* HfZrO4 (space group No. 7), S-for-O substitution, at an O site coordinated by 2 Hf and 1 Zr (mean distance 2.11 Å), magnetic moment 1 μB in charge state +3 and 0 μB in charge state +2, metastable configuration in charge state +3: HISS (remark: one charge is never the lowest (negative U); the host also self-traps holes; such values missed their lab check) vertical optical transition energy for hole ionization at q = +3 2.35 eV